{"formula": "Ag3Au4", "sg": "Immm", "xc": "HSEsol", "density of states within about 0.2 eV of the Fermi level [states/eV per atom]": 0.206}